When a carbon–beryllium defect pair (C_N–Be_Al) in w-AlN (charge -1, spin 1/2, about C3v symmetry, nucleus: N with 1 Be at 1.77 Å and 3 Al at 1.88 to 1.89 Å, 3.09 Å from the atom with the most spin, mean of 3 alike) is calculated with DD-PBE0 on HSE06 geometries, the isotropic ¹⁴N hyperfine coupling a is 5.85 MHz, the axial ¹⁴N hyperfine coupling b (A∥ = a + 2b) is 1.72 MHz, the quadrupole coupling eQVzz/h of ¹⁴N is -0.26 MHz and the net spin on the atom (in its Voronoi cell) is 0.031 electrons.

We ran PBEsol on HSE06 geometries on a magnesium–boron defect pair (Mg_B–B_N) in h-BN (P63/mmc) (at the measured lattice, charge 0, spin 1/2, about C1 symmetry, nucleus: N with 3 B at 1.41 to 1.46 Å, 2.67 Å from the atom with the most spin) and found that its isotropic ¹⁴N hyperfine coupling a is 0.19 MHz, its axial ¹⁴N hyperfine coupling b (A∥ = a + 2b) is 1.73 MHz, its quadrupole coupling eQVzz/h of ¹⁴N is 0.72 MHz and its net spin on the atom (in its Voronoi cell) is 0.032 electrons.

When rhodium incorporated on the gallium sublattice (Rh_Ga) in wurtzite GaN (charge 0, spin 1, about C3v symmetry, nucleus: N with 3 Ga at 1.92 to 1.95 Å and 1 Rh at 2.07 Å, 2.07 Å from the atom with the most spin, mean of 3 alike) is calculated with DD-PBE0 on HSE06 geometries, the isotropic ¹⁴N hyperfine coupling a is 12.2 MHz, the axial ¹⁴N hyperfine coupling b (A∥ = a + 2b) is 3.40 MHz, the quadrupole coupling eQVzz/h of ¹⁴N is 0.51 MHz and the net spin on the atom (in its Voronoi cell) is 0.185 electrons.